| Crystal | Symmetry | Case | Functional | Result |
|---|---|---|---|---|
| Pb3SnTi2O9 | Cm, monoclinic | +1% uniaxial strain along [010], other dimensions held | LDA | average nearest-neighbor distance ⟨dNN⟩ 2.015 Å; distance from oxygen to the closest atom in its first coordination shell 1.806 Å; longest O–neighbour distance in the first coordination sphere 2.085 Å |
| InGaAl2N4 | P-42m, tetragonal | +6.75% shear strain between [110] and [001] | GGA-PBEsol | average nearest-neighbor distance ⟨dNN⟩ 1.930 Å; distance from aluminum to the closest atom in its first coordination shell 1.893 Å; longest Al–neighbour distance in the first coordination sphere 1.937 Å |
| Cd2ZnS3 | I-4m2 | +3% biaxial strain in the (001) plane, other dimensions held | GGA-PBE | average nearest-neighbor distance ⟨dNN⟩ 2.518 Å; distance from cadmium to the closest atom in its first coordination shell 2.594 Å; longest Cd–neighbour distance in the first coordination sphere 2.597 Å |
| YScAlN3 | P3m1, trigonal | on the lattice of YScGaN3 | GGA-PBEsol | average nearest-neighbor distance ⟨dNN⟩ 2.235 Å; mean distance between the aluminum site and the 6 closest atoms 2.176 Å |